polar orthorhombic hafnia (Pca2_1, No. 29), V_O-La_Hf associate, charge 0, spin 1/2, on the O site with 3 Hf at a mean 2.10 Å, about C1 symmetry, nucleus: O with 4 Hf at 2.12 to 2.24 Å, 2.17 Å from the atom with the most spin; DD-PBE0 on HSE06 geometries (remark: the electron may be partly the host's own); ¹⁷O Fermi contact term: -10.1 MHz; ¹⁷O anisotropic hfi parameter (A∥ − a)/2: -1.18 MHz; nuclear quadrupole coupling constant of ¹⁷O: -1.46 MHz; local spin population from Voronoi analysis: 0.009 electrons
α-quartz SiO2 (P3221), Sn on Si's site next to Sn on Si's site, charge -1, spin 1/2, about C1 symmetry, nucleus: O with 1 Si at 1.59 Å and 1 Sn at 1.95 Å, 3.35 Å from the atom with the most spin; PBEsol on HSE06 geometries (remark: a lower, rearranged state exists); ¹⁷O Fermi contact term: -22.3 MHz; ¹⁷O anisotropic hfi parameter (A∥ − a)/2: -4.70 MHz; nuclear quadrupole coupling constant of ¹⁷O: -4.85 MHz; local spin population from Voronoi analysis: 0.030 electrons
α-Al2O3 (R-3c), Cl on O's site next to Zr on Al's site, charge 0, spin 1, about C1 symmetry, nucleus: O with 3 Al at 1.78 to 1.92 Å and 1 Zr at 2.11 Å, 2.11 Å from the atom with the most spin; HSE06 hybrid DFT (remark: the ground state is unsure); ¹⁷O Fermi contact term: -1.22 MHz; ¹⁷O anisotropic hfi parameter (A∥ − a)/2: 2.52 MHz; local spin population from Voronoi analysis: 0.105 electrons; integrated p spin density inside the atomic PAW sphere: 0.026 electrons
ordered Hf0.5Zr0.5O2 (Pc, No. 7), H_i-W_Hf associate, polar orthorhombic phase, Hf and Zr in alternate (001) planes, charge -2, spin 1/2, about C1 symmetry, nucleus: O with 2 Zr at 2.11 to 2.26 Å, 1 Hf at 2.27 Å and 1 W at 2.29 Å, 2.29 Å from the atom with the most spin; HSE06 hybrid DFT; ¹⁷O Fermi contact term: -7.97 MHz; ¹⁷O anisotropic hfi parameter (A∥ − a)/2: -2.52 MHz; nuclear quadrupole coupling constant of ¹⁷O: -1.63 MHz; EFG asymmetry parameter η: 0.67; local spin population from Voronoi analysis: 0.023 electrons; atomic s spin population ρs (PAW sphere): 0.001 electrons
monoclinic zirconium dioxide, Pt_Zr center, charge -1, spin 1/2, about C1 symmetry, nucleus: O with 1 Pt at 2.15 Å and 3 Zr at 2.16 to 2.39 Å, 2.15 Å from the atom with the most spin; PBEsol on HSE06 geometries (remark: this charge is never the stable one); ¹⁷O Fermi contact term: -9.92 MHz; ¹⁷O anisotropic hfi parameter (A∥ − a)/2: -2.26 MHz; nuclear quadrupole coupling constant of ¹⁷O: -4.16 MHz; local spin population from Voronoi analysis: 0.012 electrons